Simulation summary

## Ba2 Pd3 Sb4 Y1 (space group C222, no. 21), antimony-site tin (Sn_{Sb}) (site 2 of 3), 1 out of 12
HSE06 results
density of states within about 0.4 eV of the Fermi energy: 0.319 states/eV per atom